DFT results

Compound & Space group & Method & Result \\
\hline
CaAu3Ga2 & C2/m & r²SCAN & per-atom electron population of the occupied Au(5d) states 9.6; DOS-weighted average of E − EF over occupied Au 5d states -4.96 eV; per-atom electron population of the occupied Ga(4s) states 1.4; DOS-weighted average of E − EF over occupied Ga 4s states -6.58 eV; per-atom electron population of the occupied Ga(4p) states 2.6; DOS-weighted average of E − EF over occupied Ga 4p states -3.32 eV \\
CoNbP & Pnma & r²SCAN & per-atom electron population of the occupied Nb(4d) states 4.5; DOS-weighted average of E − EF over occupied Nb 4d states -3.39 eV; per-atom electron population of the occupied Co(3d) states 7.9; DOS-weighted average of E − EF over occupied Co 3d states -2.44 eV; per-atom electron population of the occupied P(3p) states 3.6; DOS-weighted average of E − EF over occupied P 3p states -5.73 eV \\
AlAu3In & P21/m & r²SCAN & per-atom electron population of the occupied Al(3p) states 2.4; DOS-weighted average of E − EF over occupied Al 3p states -4.67 eV \\
MgPt2Zr & Fm-3m & r²SCAN & per-atom electron population of the occupied Zr(4d) states 3.1; DOS-weighted average of E − EF over occupied Zr 4d states -3.32 eV; per-atom electron population of the occupied Pt(5d) states 9.1; DOS-weighted average of E − EF over occupied Pt 5d states -3.73 eV \\
Br6Mn2Tl & P-31m & r²SCAN+U+rVV10 & per-atom electron population of the occupied Tl(6s) states 1.6; Tl 6s-band center vs. VBM (occupied states) -4.44 eV; per-atom electron population of the occupied Tl(6p) states 1.1; per-atom electron population of the occupied Mn(3d) states 5.2; Mn 3d-band center vs. VBM (occupied states) -3.54 eV; per-atom electron population of the occupied Br(4p) states 5.5 \\
AsBr6LiTl2 & R-3 & r²SCAN+rVV10 & per-atom electron population of the occupied Tl(6s) states 2.0; Tl 6s-band center vs. VBM (occupied states) -3.39 eV; per-atom electron population of the occupied Tl(6p) states 0.8; per-atom electron population of the occupied As(4s) states 2.0; As 4s-band center vs. VBM (occupied states) -9.39 eV; per-atom electron population of the occupied As(4p) states 2.4 \\
Ni2Sc2Sn3 & Cmcm & r²SCAN & per-atom electron population of the occupied Sn(5p) states 3.0; DOS-weighted average of E − EF over occupied Sn 5p states -3.02 eV \\
FeRbS3Zr & Cmcm & r²SCAN & per-atom electron population of the occupied Rb(4p) states 6.0; DOS-weighted average of E − EF over occupied Rb 4p states -11.99 eV; per-atom electron population of the occupied Fe(3d) states 6.6; DOS-weighted average of E − EF over occupied Fe 3d states -2.91 eV; per-atom electron population of the occupied Zr(4d) states 2.8; per-atom electron population of the occupied S(3p) states 4.8 \\
BiIn2SnTe4 & P2/m & r²SCAN+rVV10 & per-atom electron population of the occupied Bi(6s) states 2.0; DOS-weighted average of E − EF over occupied Bi 6s states -11.22 eV; per-atom electron population of the occupied Bi(6p) states 2.7; DOS-weighted average of E − EF over occupied Bi 6p states -3.66 eV; per-atom electron population of the occupied In(5s) states 1.6; DOS-weighted average of E − EF over occupied In 5s states -4.28 eV \\
C17H18O3 & P-1 & r²SCAN+rVV10 & per-atom electron population of the occupied C(2p) states 2.8; C 2p-band center vs. VBM (occupied states) -5.23 eV; per-atom electron population of the occupied H(1s) states 0.7; H 1s-band center vs. VBM (occupied states) -5.81 eV; per-atom electron population of the occupied O(2p) states 4.4; O 2p-band center vs. VBM (occupied states) -4.73 eV \\
As2CaFeO7 & P21/c & r²SCAN+U & per-atom electron population of the occupied O(2p) states 5.1; O 2p-band center vs. VBM (occupied states) -4.19 eV \\
La2PdSn6 & Amm2 & r²SCAN & per-atom electron population of the occupied Sn(5s) states 1.4; DOS-weighted average of E − EF over occupied Sn 5s states -7.32 eV; per-atom electron population of the occupied Sn(5p) states 2.6; DOS-weighted average of E − EF over occupied Sn 5p states -2.62 eV \\
LaAl2Ge2 & P-3m1 & r²SCAN & per-atom electron population of the occupied Ge(4s) states 1.2; DOS-weighted average of E − EF over occupied Ge 4s states -9.25 eV; per-atom electron population of the occupied Ge(4p) states 3.1; DOS-weighted average of E − EF over occupied Ge 4p states -3.35 eV \\
Ag2CaMg2 & I4/mmm & r²SCAN & per-atom electron population of the occupied Ag(4d) states 9.9; DOS-weighted average of E − EF over occupied Ag 4d states -5.26 eV \\
NbRhTe2 & P21/c & r²SCAN+rVV10 & per-atom electron population of the occupied Te(5p) states 4.1; DOS-weighted average of E − EF over occupied Te 5p states -3.38 eV \\
Ag12Ga6Sn & R-3 & r²SCAN & per-atom electron population of the occupied Sn(5s) states 1.6; DOS-weighted average of E − EF over occupied Sn 5s states -7.58 eV; per-atom electron population of the occupied Sn(5p) states 3.2; DOS-weighted average of E − EF over occupied Sn 5p states -3.47 eV \\
tetragonal molybdenum disilicide & - & r²SCAN & per-atom electron population of the occupied Mo(4d) states 5.7; DOS-weighted average of E − EF over occupied Mo 4d states -3.11 eV; per-atom electron population of the occupied Si(3p) states 2.6; DOS-weighted average of E − EF over occupied Si 3p states -4.79 eV \\
AgTe3TlU & Cmcm & r²SCAN+rVV10 & per-atom electron population of the occupied U(5f) states 3.0; DOS-weighted average of E − EF over occupied U 5f states -0.84 eV; per-atom electron population of the occupied Te(5s) states 1.7; DOS-weighted average of E − EF over occupied Te 5s states -11.00 eV; per-atom electron population of the occupied Te(5p) states 4.3; DOS-weighted average of E − EF over occupied Te 5p states -2.44 eV \\
AgGaLaSc & F-43m & r²SCAN & per-atom electron population of the occupied La(5d) states 2.5; DOS-weighted average of E − EF over occupied La 5d states -2.21 eV; per-atom electron population of the occupied La(4f) states 0.2; DOS-weighted average of E − EF over occupied La 4f states -1.53 eV; per-atom electron population of the occupied Sc(3d) states 1.5; DOS-weighted average of E − EF over occupied Sc 3d states -1.52 eV \\
Eu11Sb12Zn6 & C2/m & r²SCAN+rVV10 & per-atom electron population of the occupied Eu(5d) states 1.7; per-atom electron population of the occupied Eu(4f) states 6.9; DOS-weighted average of E − EF over occupied Eu 4f states -0.39 eV; per-atom electron population of the occupied Zn(3d) states 10; DOS-weighted average of E − EF over occupied Zn 3d states -7.97 eV; per-atom electron population of the occupied Sb(5s) states 1.5 \\
C15H9NO6 & P-1 & r²SCAN+rVV10 & per-atom electron population of the occupied C(2p) states 2.6; C 2p-band center vs. VBM (occupied states) -5.13 eV; per-atom electron population of the occupied H(1s) states 0.6; H 1s-band center vs. VBM (occupied states) -6.30 eV; per-atom electron population of the occupied O(2p) states 4.4; O 2p-band center vs. VBM (occupied states) -4.58 eV \\
Au6Pd2V & C2/m & r²SCAN & per-atom electron population of the occupied V(3d) states 3.7; DOS-weighted average of E − EF over occupied V 3d states -1.72 eV; per-atom electron population of the occupied Pd(4d) states 9.4; DOS-weighted average of E − EF over occupied Pd 4d states -2.59 eV; per-atom electron population of the occupied Au(5d) states 9.7; DOS-weighted average of E − EF over occupied Au 5d states -4.48 eV \\
FeSe6Ta2 & C2/m & r²SCAN+rVV10 & per-atom electron population of the occupied Fe(3d) states 6.5; DOS-weighted average of E − EF over occupied Fe 3d states -3.12 eV; per-atom electron population of the occupied Ta(5d) states 3.8; per-atom electron population of the occupied Se(4p) states 4.4; DOS-weighted average of E − EF over occupied Se 4p states -3.46 eV \\
Cs2AgMg2F7 & I4/mmm & r²SCAN & per-atom electron population of the occupied Cs(5p) states 5.9; Cs 5p-band center vs. VBM (occupied states) -6.19 eV; per-atom electron population of the occupied Ag(4d) states 10; Ag 4d-band center vs. VBM (occupied states) -0.23 eV; per-atom electron population of the occupied F(2p) states 5.8; F 2p-band center vs. VBM (occupied states) -2.53 eV \\